First-principles data

crystal; case; functional; remark; barrier of the easiest single hop [eV]; solution energy at the easiest hop's saddle (against bulk Mo) [eV]
excess Mo atom in non-crystalline Ta₄N; relaxed from the largest voids, site-averaged; RPBE on r2SCAN geometries; "the same calculation in r2SCAN missed its lab check; a learned potential made the glass; other atoms move most in some hops; single hops understate the barrier to diffusion"; 1.94; 2.35